DFT results

Compound & Symmetry & Theory & Softest optical mode frequency at q = 0 (negative if unstable) [cm^-1] \\
\hline
Ta3Ni2 & I4/mmm & SevenNet-0 (machine-learned potential) & 74.62 \\
Bi$_{2}$Ni$_{3}$Te$_{2}$ & No. 12 & DFT-PBEsol & 54.20 \\
AlAg$_{8}$ & No. 139 & DFT-PBEsol & 83.21 \\
InWO$_{4}$ & No. 14 & DFT-PBEsol & 81.59 \\